DFT results

clean Mo(110) surface, reaction MoO2Cl2 → MoO2Cl* + Cl* at a full inhibitor layer of butanoic acid (bound by nPrCOOH → C4H7O* + O* + ½ H2; 3.9 per nm²), 1.54 nm² cell, gas at 10 Pa by transition-state theory on rev-vdW-DF2//r2SCAN+rVV10 (remark: not checked against measurements; a lower path may exist; from a constrained structure, not a true saddle; the inhibitors move aside, over an unknown barrier; the product can fall back, so it assumes a further step that takes 1 s; the top may be a constrained point on the way into the layer; with estimated vibrations) => base-10 logarithm of the per-site net rate in s⁻¹ at 250 °C, assuming no competing reactions -4.6, base-10 logarithm of the per-site net rate in s⁻¹ at 400 °C, assuming no competing reactions -6.7, base-10 logarithm of the per-site net rate in s⁻¹ at 550 °C, assuming no competing reactions -8.1
zinc-blende Si0.5Ge0.5, V_Si-B_Ge associate, an ordered alloy, net spin 1 μB at charge 0 and 2 μB at charge -1 by DD-r2SCAN + one-dimensional multiphonon theory with HSE06 coupling (remark: the spin is unsure; from an extrapolated curve; other routes probably dominate; such values missed their lab check badly, and real capture can be far faster) => σn (direct multiphonon, 300 K, q = 0) 1.5e-24 cm²
(101) surface of α-cristobalite SiO2 with a single-silanol density of 4.9 nm⁻², N atom (in a molecule with no bond to the surface; bonded to 2 H and N; accepting an H bond from O; one of 2 alike) of intact adsorbed N2H4, coverage 0.61 per nm² by HSE06 ΔSCF on r2SCAN+rVV10 geometries (remark: its lab check passed, but had no case like this) => N 1s core-electron binding energy (CEBE) from the adsorbate-free substrate's vacuum level on a scale anchored to one measured line 406.77 eV
BHF2 adsorbed on Ru(0001) by detailed balance with unit sticking on optB88-vdW//rev-vdW-DF2 (remark: the same calculation in rev-vdW-DF2 missed its lab check on binding energies) => lg(k_des/s⁻¹) at T = 200 °C 6.3, lg(k_des/s⁻¹) at T = 300 °C 7.9, lg(k_des/s⁻¹) at T = 400 °C 9.0
gas-phase dissociative electron attachment e⁻ + CuCl(CNMe) → CuCl⁻ + CNMe, CNMe: methyl isocyanide by ωB97M-V//ωB97X-D3(BJ) (remark: not checked against measurements) => thermodynamic threshold (T = 0 K) 0.85 eV
a free-standing (100) film of 3 cation layers cut from rutile (P42/mnm) TiO2, bare by r2SCAN+rVV10 (remark: not checked against measurements) => in-plane surface stress τ in the direction of the 2.95 Å cell vector (positive in tension) 2.40 N/m, surface stress perpendicular to the 2.95 Å cell edge (tensile positive) -1.00 N/m, shear surface stress abs(f12) (axis 1 along the 2.95 Å lattice vector) 0.05 N/m
CH2N* dissociation to CH2* + N* on the (110) face of the γ phase of TiAl, Al-terminated by harmonic transition-state theory on r2SCAN+rVV10//rev-vdW-DF2 (remark: the same calculation in rev-vdW-DF2 missed its lab check on barriers; the slab's lower magnetic state isn't used) => log10 of the forward rate constant in s⁻¹ at 200 °C -0.1, log10 of the forward rate constant in s⁻¹ at 300 °C 2.2, log10 of the forward rate constant in s⁻¹ at 400 °C 3.8, log10(k_rev/s⁻¹) at 300 °C, per site at unit coverages -9.2
P atom inserted into amorphous Ta4N5, relaxed from the largest voids, mean over sites by PBEsol on r2SCAN geometries (remark: the same calculation in r2SCAN missed its lab check; a learned potential made the glass; some hops don't start from their lowest state; some hops end in hardly any well; single hops understate the barrier to diffusion) => smallest single-jump activation barrier 1.87 eV, saddle-point energy of the lowest-barrier hop relative to bulk P 1.25 eV
gaseous SiMe2(NEt2)⁺, singlet, cation of: (diethylamido)dimethylsilicon by ωB97X-D3(BJ) => zero-point vibrational energy 5.875 eV
the transition state of the gas-phase silylation AlH(CH3)2 + Si2H6 → AlH(SiH3)(CH3) + SiH3CH3, singlet path by ωB97X-D3(BJ) => Si···C separation in the nascent bond 2.18 Å, BO_Mayer(Si–C) of the forming bond 0.58
intermediate of the gas-phase ligand exchange MoCl4 + Al(N(CH3)2)3 → Mo(N(CH3)2)Cl3 + Al(N(CH3)2)2Cl, triplet, with both the old and the new bonds by PBE0-D3(BJ)//ωB97X-D3(BJ) (remark: not checked against measurements) => enthalpy minus the summed enthalpies of the isolated reactants, all at 298 K -197.8 kJ mol⁻¹
CsCl-type PdBe, r2SCAN structure by PBEsol + Boltzmann transport with a constant mean free path (remark: not checked against measurements; the lattice has imaginary phonons at 295 K in one or more functionals) => three-axis average of the transverse orbital MR at a field-mean free path product of 100 T nm 0.73 %, three-axis average of the transverse orbital MR at a field-mean free path product of 1000 T nm 22 %, orbital magnetoresistance with field parallel to current (average of three axes, B times mean free path = 100 T nm) 0.078 %, orbital magnetoresistance with field parallel to current (average of three axes, B times mean free path = 1000 T nm) 2.2 %
hydroxylated (-111) face of monoclinic-phase HfO2 bearing 2.3 terminal and 2.3 bridging OH groups per square nanometer, C atom (bonded to 2 H and 2 C; one of 2 alike) of intact adsorbed BuNH2, coverage 0.76 per nm² by PBEsol ΔSCF on r2SCAN+rVV10 geometries (remark: not checked against measurements) => core-level C 1s binding-energy shift (relative to C bonded to 2 H and 2 C in gaseous BuNH2, 1.52 and 1.52 Å from its heavy neighbours) -0.44 eV
bare TiN (100) substrate, N atom (in C2H6N; bonded to 2 C, and to Ti of the surface) of the adsorbed product of the step SiMe2(NMe2)2 → SiMe2(NMe2)* + NMe2*, coverage 0.86 per nm² by PBEsol ΔSCF on r2SCAN+rVV10 geometries (remark: not checked against measurements; the product may have lower forms) => EB(N 1s) + Φ(adsorbate-free surface) − EB(N 1s, N bonded to 2 C and Si in SiMe2(NMe2)2 gas) -2.98 eV
the gas-phase dissociative electron attachment e⁻ + GaCp → Ga⁻ + Cp by B2GP-PLYP-D3(BJ)//ωB97X-D3(BJ) (remark: not checked against measurements; an atom's spin-orbit lowering may be too small) => thermodynamic threshold (T = 0 K) 3.56 eV
CH3CH(ads) → CH3C(ads) + H(ads) on the Pt(111) surface by harmonic transition-state theory on rev-vdW-DF2 (remark: this method missed its lab check on barriers) => log10 of the forward rate constant in s⁻¹ at 200 °C 11.5, log10 of the forward rate constant in s⁻¹ at 300 °C 11.7, log10 of the forward rate constant in s⁻¹ at 400 °C 11.9, log10(k_rev/s⁻¹) at 300 °C, per site at unit coverages 3.4
gas-phase dissociative electron attachment e⁻ + Zr(OMe)4(NH3) → Zr(OMe)4⁻ + NH3 by ωB97M-V//ωB97X-D3(BJ) (remark: not checked against measurements) => thermodynamic threshold (T = 0 K) 1.07 eV
h-BN-like AlN with 16.7% In substitution on the cation sublattice, layers constrained to be planar, clamped to the wurtzite phase's (0001) plane at +2% biaxial strain, one quasi-random Al40In8N48 cell by HSE06 on r2SCAN+rVV10 geometries (remark: this method missed its lab check) => calculated Eg (counting any defect levels) 3.56 eV
gas-phase dissociation MoCpH(CO)2 → MoCpH(CO) + CO by r2SCAN-D4//ωB97X-D3(BJ) (remark: not checked against measurements; a ground state's spin is unsure) => bond strength (BDE, 0 K) 2.36 eV
amorphous oxide with a metal composition of In:Ga:Zn = 1:1:4, O atom (bonded to 3 Ga at 1.87 to 1.92 Å), defect-free, quenched sample 3 by LAK on r2SCAN geometries (remark: such values missed their lab check; a learned potential made the glass) => ¹⁷O C_Q 5.15 MHz
gaseous BO, name: boron monoxide by CCSD(T)//ωB97X-D3(BJ) (remark: not checked against measurements) => vertical ionization potential 12.99 eV, adiabatic ionization energy (AIE) 13.02 eV, E(neutral) − E(anion) with both at the neutral equilibrium geometry 2.46 eV, VDE of the anion 2.54 eV
beta-Si3N4, Fe_i, charge +2, spin 2, about Ci symmetry, nucleus: Fe with 6 N at 2.38 Å, part of the defect and with the most spin by DD-PBE0 on HSE06 geometries (remark: transition-metal guests' couplings missed their lab check; the orbital term is left out, and may be large) => A_iso(⁵⁷Fe) -16.2 MHz, iron-57 axial hyperfine constant (A∥ − A_iso)/2 5.78 MHz
isolated neutral Ge–Pt atom pair, lowest electronic state found, head-on collision, by centre-of-mass energy by scalar-relativistic MP2 (remark: not checked against measurements; lacks spin-orbit coupling, which matters here) => r_min(E = 1 eV) 1.672 Å, r_min(E = 3 eV) 1.630 Å, r_min(E = 10 eV) 1.526 Å, r_min(E = 30 eV) 1.365 Å, r_min(E = 100 eV) 1.139 Å, r_min(E = 300 eV) 0.909 Å
Hf0.5Zr0.5O2:Ti (Pca2₁, Ti on 3.12% of cation sites), stress-free, one quasi-random Zr16Hf15TiO64 cell, uniform polarization reversal with the polar and spacer layers swapping roles by DFT-PBEsol (remark: not checked against measurements) => E_reversed − E_initial (dopants fixed in place) 0.3 meV per formula unit, half of the polarisation reversal 2P_s along the c-axis 54.5 μC/cm²